Calculated properties

* TaCuAl in P4/nmm, #129: PBEsol DOS near E_F (about ±0.2 eV) 0.520 states/eV per atom, Hill-averaged shear modulus G_H 43.26 GPa, Hill-averaged Young's modulus 118.0 GPa, C11 164.4 GPa, C12 136.6 GPa, C13 114.7 GPa
* IrRhIn2 in P4/mmm: LDA DOS near E_F (about ±0.2 eV) 0.452 states/eV per atom, ⟨v_F⟩ 4.773 10⁵ m/s
* NiIn2 in Fm-3m: PBEsol DOS near E_F (about ±0.2 eV) 0.439 states/eV per atom, ⟨v_F⟩ 9.745 10⁵ m/s
* Sr2CuO3 in Immm, #71, ε_biax = +2.4% in the (001) plane: HSE06 DOS near E_F (about ±0.2 eV) 0.086 states/eV per atom, ΔE vs. the undeformed cell 8.538 meV/atom, average of the two in-plane principal stresses (tension taken as positive) 3.750 GPa
* Zr3NiO in Cmcm, #63, ε_biax = +0.75% in the (010) plane: r²SCAN DOS near E_F (about ±0.2 eV) 0.658 states/eV per atom, ΔE vs. the undeformed cell 1.683 meV/atom, average of the two in-plane principal stresses (tension taken as positive) 2.164 GPa
* Ti2Rh in I4/mmm, #139: r2SCAN+D3(BJ)-ATM DOS near E_F (about ±0.2 eV) 0.425 states/eV per atom, ⟨v_F⟩ 4.381 10⁵ m/s
* MoPdZn2 in P4/mmm, #123: PBEsol DOS near E_F (about ±0.2 eV) 0.494 states/eV per atom, ⟨v_F⟩ 5.597 10⁵ m/s, Hill-averaged shear modulus G_H 61.22 GPa, Hill-averaged Young's modulus 165.1 GPa, C11 298.0 GPa, C12 106.6 GPa
* Sc4O in Pm-3m: r²SCAN DOS near E_F (about ±0.2 eV) 1.748 states/eV per atom
* FeGa2Te4 in P-42m, -2.4% uniaxial strain along [001]: WC (remark: not the ground state) DOS near E_F (about ±0.2 eV) 0.346 states/eV per atom, near-E_F spin polarization -77.00 %, maximum atom-resolved spin moment 3.048 μ_B
* CGe7 in P3m1: PBEsol DOS near E_F (about ±0.2 eV) 0.111 states/eV per atom, Hill-averaged shear modulus G_H 49.10 GPa, Hill-averaged Young's modulus 121.7 GPa, C11 138.8 GPa, C12 51.07 GPa, C13 33.61 GPa
* MAX-phase Ti2CGe: PBEsol DOS near E_F (about ±0.2 eV) 0.390 states/eV per atom
* AlHf4N4 in I4/m: r2SCAN-L DOS near E_F (about ±0.2 eV) 0.453 states/eV per atom
* Nb3W2Al in P4/mmm: BEEF-vdW DOS near E_F (about ±0.2 eV) 0.606 states/eV per atom
* Na4In2PSb in Amm2, #38, lattice fixed to that of Na4Ag2PSb: MS1 DOS near E_F (about ±0.2 eV) 0.485 states/eV per atom
* Sc2WB6 in P6/mmm, #191: r²SCAN DOS near E_F (about ±0.2 eV) 0.113 states/eV per atom, Hill-averaged shear modulus G_H 236.5 GPa, Hill-averaged Young's modulus 536.8 GPa, C11 607.6 GPa, C12 49.81 GPa, C13 124.1 GPa
* Ba2RhPd in R3m, #160, uniaxially strained by +2.25% along [1-100]: r²SCAN DOS near E_F (about ±0.2 eV) 0.558 states/eV per atom, ⟨v_F⟩ 3.003 10⁵ m/s, ΔE vs. the undeformed cell 2.727 meV/atom, stress along the uniaxial loading direction (positive for tension) 1.007 GPa
* AgCu2Al in I4/mmm, #139: PBEsol DOS near E_F (about ±0.2 eV) 0.307 states/eV per atom, ⟨v_F⟩ 9.859 10⁵ m/s, Hill-averaged shear modulus G_H 40.31 GPa, Hill-averaged Young's modulus 110.3 GPa, C11 156.2 GPa, C12 130.8 GPa
* MnP-type WP in Pnma, #62: HSE06 DOS near E_F (about ±0.2 eV) 0.280 states/eV per atom
* Sn2CGe in Fmm2: BEEF-vdW DOS near E_F (about ±0.2 eV) 0.328 states/eV per atom, ⟨v_F⟩ 7.240 10⁵ m/s
* NiCu7 in Fm-3m, #225: r²SCAN DOS near E_F (about ±0.2 eV) 0.315 states/eV per atom
* RuSn in P63/mmc: SCAN DOS near E_F (about ±0.2 eV) 0.643 states/eV per atom, ⟨v_F⟩ 5.525 10⁵ m/s
* ZrSi2 in P6422, #181, lattice fixed to that of TaSi2: PBEsol DOS near E_F (about ±0.2 eV) 0.433 states/eV per atom
* Ti3Si in I4/mmm, #139, lattice fixed to that of Ti3Ge: BEEF-vdW DOS near E_F (about ±0.2 eV) 0.993 states/eV per atom, ⟨v_F⟩ 2.425 10⁵ m/s
* BaLaZn2Si2 in P-3m1, #164, ε_biax = -2% in the (0001) plane: sX-LDA DOS near E_F (about ±0.2 eV) 0.558 states/eV per atom